Calculated properties

Within r2SCAN+rVV10, rhombohedral Hg₂LiRbCl₆ (space group R3̄, no. 148) is found to have an electron effective mass of 0.66 m_e. Within r2SCAN+rVV10, orthorhombic Nb₂Sb₂S₇ (space group Imm2, no. 44) is found to have an electron effective mass of 0.77 m_e. rhombohedral RhKO₂ (space group R3̄m, no. 166) was studied in r2SCAN, where its electron effective mass equals 1.30 m_e. triclinic SrCaFeP₂O₈ (space group P1̄, no. 2) was studied in r2SCAN+U, where its electron effective mass equals 29.00 m_e. Sr3SiP4 (space group Pnma) was studied in r2SCAN, where its electron effective mass equals 1.30 m_e. Within r2SCAN, rhombohedral MoAc₆O₁₂ (space group R3̄, no. 148) is found to have an electron effective mass of 8.90 m_e. triclinic CsCuS₂O₈ (space group P1̄, no. 2) was studied in r2SCAN, where its electron effective mass equals 28.00 m_e. Within r2SCAN, LiTlSeO4 (space group P63) is found to have an electron effective mass of 0.97 m_e. Within r2SCAN+U, monoclinic RuCoO₄ (space group P2₁/c, no. 14) is found to have an electron effective mass of 5.80 m_e. monoclinic UNaGeO₅ (space group C2/c, no. 15) was studied in r2SCAN+U, where its electron effective mass equals 3.80 m_e. Within r2SCAN+rVV10, C15H13FN2S (space group P-1) is found to have an electron effective mass of 7.20 m_e. Within r2SCAN, hexagonal Rb₂SiF₆ (space group P6₃mc, no. 186) is found to have an electron effective mass of 0.52 m_e. Within r2SCAN, orthorhombic KNOF₂ (space group Pnma, no. 62) is found to have an electron effective mass of 7.60 m_e. monoclinic C₈H₈Br₂CoN₂S₂ (space group C2/c, no. 15) was studied in r2SCAN+rVV10, where its electron effective mass equals 5.00 m_e. Within r2SCAN, monoclinic NbNa₅O₅ (space group C2/c, no. 15) is found to have an electron effective mass of 0.58 m_e. Within r2SCAN+U, Rb2NiPt2O6 (space group C2/m) is found to have an electron effective mass of 1.70 m_e. monoclinic ZnNa₂Cl₂F₂ (space group C2/m, no. 12) was studied in r2SCAN, where its electron effective mass equals 0.46 m_e. Within r2SCAN+rVV10, monoclinic C₆H₁₈N₄O₆ (space group P2₁/c, no. 14) is found to have an electron effective mass of 8.30 m_e. monoclinic LuKGeS₃ (space group P2₁/m, no. 11) was studied in r2SCAN+rVV10, where its electron effective mass equals 0.50 m_e. Within r2SCAN, orthorhombic BeCaB₁₄ (space group Imma, no. 74) is found to have an electron effective mass of 0.37 m_e. trigonal Cd₂SrP₂ (space group P3̄m1, no. 164) was studied in r2SCAN, where its electron effective mass equals 0.18 m_e. monoclinic Tl₄Sb₂O₅ (space group Cm, no. 8) was studied in r2SCAN, where its electron effective mass equals 0.72 m_e. Within r2SCAN, inverse spinel SnZn₂O₄ (space group Imma, no. 74) is found to have an electron effective mass of 0.25 m_e. As measured, SnZn2O4 (Fd-3m) has an electron mass of 0.23 m_e. monoclinic TiGe₂O₆ (space group C2/c, no. 15) was studied in r2SCAN, where its electron effective mass equals 3.10 m_e. monoclinic HgTl₂F₈ (space group C2/m, no. 12) was studied in r2SCAN, where its electron effective mass equals 0.40 m_e. monoclinic Be₂CdK₂S₄ (space group C2/m, no. 12) was studied in r2SCAN, where its electron effective mass equals 1.50 m_e. Pm6IrO12 (space group R-3) was studied in r2SCAN, where its electron effective mass equals 28.00 m_e. monoclinic CdGe₅Br₁₂ (space group C2/m, no. 12) was studied in r2SCAN+rVV10, where its electron effective mass equals 0.48 m_e. YSbO4 (space group C2/c) was studied in r2SCAN, where its electron effective mass equals 0.43 m_e. Within r2SCAN, orthorhombic LiNa₃F₄ (space group Cmmm, no. 65) is found to have an electron effective mass of 0.63 m_e. Within r2SCAN+rVV10, orthorhombic BiSr₄S₂ (space group Cmcm, no. 63) is found to have an electron effective mass of 0.38 m_e. Within r2SCAN+rVV10, monoclinic Ba₃Sb₄O (space group P2₁/c, no. 14) is found to have an electron effective mass of 0.68 m_e.